Simulation summary

Task: estimate the r2SCAN result for Cu1 S3 Sc1 Sn1 (Pnma, orthorhombic).
Answer: electron occupation of the 3d subshell per copper atom 9.7, barycentre of the filled part of the Cu 3d band referenced to the valence band edge E$_v$ -1.90 eV, electron occupation of the 3d subshell per scandium atom 1.7, electron occupation of the 5s subshell per tin atom 1.8, barycentre of the filled part of the Sn 5s band referenced to the valence band edge E$_v$ -5.39 eV and electron occupation of the 5p subshell per tin atom 1.7